DFT results

1. tetragonal Al8FeY2 (P4/mmm): r²SCAN computed bandgap 0.00 eV
2. Ag2RuCl6 (P-1): HSE computed bandgap 1.38 eV
3. monoclinic ordered La3BiTe0.5Se1.5 (C2/m): HSE computed bandgap 0.00 eV
4. monoclinic AsRbSe3 (P2_1): HSE computed bandgap 1.93 eV
5. monoclinic F4Fe3O2 (C2): HSE computed bandgap 1.34 eV
6. La2Rh2Pd4B (P4/mmm): r²SCAN computed bandgap 0.00 eV
7. triclinic CaO8Si3Zn (P-1): r²SCAN computed bandgap 4.83 eV
8. monoclinic SSbSc4Se2 (P2/m): r²SCAN computed bandgap 0.00 eV
9. orthorhombic Bi2MgNa2Sr (Pmc2_1): HSE computed bandgap 0.47 eV
10. rhombohedral Cr3MnNa3S8 (R-3m): HSE computed bandgap 0.83 eV
11. cubic Al20ScV2 (Fd-3m): r²SCAN computed bandgap 0.00 eV
12. RhPdSn6 (C2/m): r²SCAN computed bandgap 0.00 eV
13. rhombohedral Co8NiZr3 (R3m): r²SCAN computed bandgap 0.00 eV
14. rhombohedral Mn4PbS8 (R-3m): HSE computed bandgap 0.00 eV
15. triclinic Au6BaGe4 (P1): r²SCAN computed bandgap 0.00 eV
16. hexagonal Al3CsO21Se8 (P-62c): r²SCAN computed bandgap 3.93 eV